1. Ni₂FeAs₂O₈ [Cmce, #64]: r2SCAN maximum site-projected spin moment 3.670 μ_B